First-principles data

Crystal  Symmetry  Case  Functional  Remark  Result
Cu2 Ge1 Se3  #8  -  MS-B86bl  -  density of electronic states g(E) within roughly 0.4 eV on either side of the Fermi level 0.183 states/eV per atom
AlB2-type YB₂  -  Pb_Y center, sublattice concentration 1/8  r2SCAN+SOC  -  density of electronic states g(E) within roughly 0.4 eV on either side of the Fermi level 0.300 states/eV per atom
Ge2 Hf3  #127  vanadium on the Ge site, sublattice concentration 1/12  PBEsol  -  density of electronic states g(E) within roughly 0.4 eV on either side of the Fermi level 0.674 states/eV per atom
Zr6AuSn2  P31m  neutral Au-on-Zr antisite (13-fold site), 27-atom cell  r²SCAN  -  density of electronic states g(E) within roughly 0.4 eV on either side of the Fermi level 0.876 states/eV per atom
Ag1 Au3 Ta6  #38  -  r²SCAN  -  density of electronic states g(E) within roughly 0.4 eV on either side of the Fermi level 0.556 states/eV per atom; modulus of rigidity (Hill average) 73.10 GPa; E_Hill 195.7 GPa; Ta₃Ag₂–Ta₃Au₂ mixing energy (I4/mmm endmembers as reference) -6.280 meV atom⁻¹; Hill-averaged Poisson ratio 0.338; polycrystalline longitudinal sound velocity 4.208 km s⁻¹
Hf₂PbC MAX phase  -  P_C center, sublattice concentration 1/8  HSE06  -  density of electronic states g(E) within roughly 0.4 eV on either side of the Fermi level 0.340 states/eV per atom
Ca2 In9 La1  #123  -  vdW-DF-C09  -  density of electronic states g(E) within roughly 0.4 eV on either side of the Fermi level 0.508 states/eV per atom
Fe4 Ga1 Sc1  #216  -  HSE06  -  density of electronic states g(E) within roughly 0.4 eV on either side of the Fermi level 0.372 states/eV per atom; spin polarization near EF -15.88 %; largest atomic spin magnetic moment 2.982 μB
Ir9 Nb2 Rh1  #123  V_Ir[0] center (site 4 of 4), 48-atom supercell  HSE06  -  density of electronic states g(E) within roughly 0.4 eV on either side of the Fermi level 0.581 states/eV per atom
Dy1 Ni1 Sb2  #129  -  vdW-DF2  -  density of electronic states g(E) within roughly 0.4 eV on either side of the Fermi level 1.295 states/eV per atom; spin polarization near EF -57.99 %; largest atomic spin magnetic moment 4.470 μB
Pt3Ge4  C2/m  -  SG4  -  density of electronic states g(E) within roughly 0.4 eV on either side of the Fermi level 0.324 states/eV per atom
B2 NiMn  Pm-3m  Ag substituting for Mn, 1 in 16  MVS  -  density of electronic states g(E) within roughly 0.4 eV on either side of the Fermi level 0.460 states/eV per atom; spin polarization near EF -32.99 %; net magnetic moment of the simulation cell (spin only) 70.34 μB; largest atomic spin magnetic moment 3.743 μB
BaPt2Ga2  I4/mmm  -  PBEsol  -  density of electronic states g(E) within roughly 0.4 eV on either side of the Fermi level 0.549 states/eV per atom
Ge1 Si1 W1  #107  V_W[0] center (next to 5 Ge and 5 Si), 36-atom supercell  HSE06  -  density of electronic states g(E) within roughly 0.4 eV on either side of the Fermi level 0.156 states/eV per atom
Au1 Ca2 In4 Ir1  #6  -  HSE06  -  density of electronic states g(E) within roughly 0.4 eV on either side of the Fermi level 0.364 states/eV per atom
Au2 Ba7 In2  #12  -  MS-PBEl  doubtful: the average over energy may be far from the value at the Fermi level itself, and can even change the other way  density of electronic states g(E) within roughly 0.4 eV on either side of the Fermi level 1.014 states/eV per atom
Ag1 Ni1 Sr3  #2  V_Ni[0] center, 30-atom supercell  HSE06  -  density of electronic states g(E) within roughly 0.4 eV on either side of the Fermi level 0.665 states/eV per atom
Nb3 W5  #229  -  HISS  -  density of electronic states g(E) within roughly 0.4 eV on either side of the Fermi level 0.463 states/eV per atom
B20 NiSi  -  -  WC  -  density of electronic states g(E) within roughly 0.4 eV on either side of the Fermi level 0.355 states/eV per atom
L12 FePt₃  #221  Si_Fe center, sublattice concentration 1/8  LDA  not the ground state  density of electronic states g(E) within roughly 0.4 eV on either side of the Fermi level 1.067 states/eV per atom; spin polarization near EF -34.35 %; net magnetic moment of the simulation cell (spin only) 28.55 μB; largest atomic spin magnetic moment 3.122 μB
cubic perovskite BaMoO₃  -  Si_Mo center, sublattice concentration 1/8  PBEsol  -  density of electronic states g(E) within roughly 0.4 eV on either side of the Fermi level 0.345 states/eV per atom
L10 CoPt  #123  In_Pt center, sublattice concentration 1/16  r²SCAN  -  density of electronic states g(E) within roughly 0.4 eV on either side of the Fermi level 0.796 states/eV per atom; spin polarization near EF -64.48 %; net magnetic moment of the simulation cell (spin only) 38.26 μB; largest atomic spin magnetic moment 2.175 μB
La2 Rh4 Sb3 Zr1  #115  V_Sb[0] center (4-fold site), 30-atom supercell  r2SCAN-L  -  density of electronic states g(E) within roughly 0.4 eV on either side of the Fermi level 0.739 states/eV per atom
Hf5CN4  I4/mmm  neutral N vacancy (site 1 of 2), 50-atom cell  HSE06  -  density of electronic states g(E) within roughly 0.4 eV on either side of the Fermi level 0.232 states/eV per atom
Ge2 La2 Sn1  #127  Al_Sn center, sublattice concentration 1/6  HSE06  -  density of electronic states g(E) within roughly 0.4 eV on either side of the Fermi level 0.351 states/eV per atom
cubic Laves phase TiCo₂  -  Ca_Co center, sublattice concentration 1/16  r2SCAN+rVV10  -  density of electronic states g(E) within roughly 0.4 eV on either side of the Fermi level 1.348 states/eV per atom
Cr2 N5 W3  #187  V_Cr[0] center, 40-atom supercell  HSE06  doubtful: the cells may be in different spin or electronic states, so their differences needn't come from the stated change  density of electronic states g(E) within roughly 0.4 eV on either side of the Fermi level 0.258 states/eV per atom
Ni1 Se6 V2  #12  -  r2SCAN+D3(BJ)  -  density of electronic states g(E) within roughly 0.4 eV on either side of the Fermi level 0.302 states/eV per atom
Al3 Mg1 Sr1  #119  -  SCAN  -  density of electronic states g(E) within roughly 0.4 eV on either side of the Fermi level 0.279 states/eV per atom
Co12 P7 Zr2  #174  B_P center (site 1 of 3), sublattice concentration 1/14  HSE06  doubtful: the cell isn't fully relaxed  density of electronic states g(E) within roughly 0.4 eV on either side of the Fermi level 0.161 states/eV per atom; spin polarization near EF 42.89 %; net magnetic moment of the simulation cell (spin only) 24.09 μB; largest atomic spin magnetic moment 1.760 μB
L1₂-ordered Pt₃Ag  -  Re_Pt center, sublattice concentration 1/24  OFR2  -  density of electronic states g(E) within roughly 0.4 eV on either side of the Fermi level 0.853 states/eV per atom
Cu3Au-type TaIr₃  -  Bi_Ta center, sublattice concentration 1/8  LDA  -  density of electronic states g(E) within roughly 0.4 eV on either side of the Fermi level 0.479 states/eV per atom